Simulation summary

formula & case & theory & remark & average Ca–ligand bond length [angstrom] & minimum bond length around Ca [angstrom] & CN_eff(Ca) & greatest distance of any Ca atom from its ideal site [angstrom] & average Ti–ligand bond length [angstrom] & minimum bond length around Ti [angstrom] \\
\hline
a (111) superlattice of perovskite CaTiO3 and CaHfO3 & 3 and 1 cation planes in turn, stress-free, space group P21/c & r2SCAN+rVV10 & not checked against measurements & 2.454 & 2.312 & 7.3 & 0.28 & 1.961 & 1.935 \\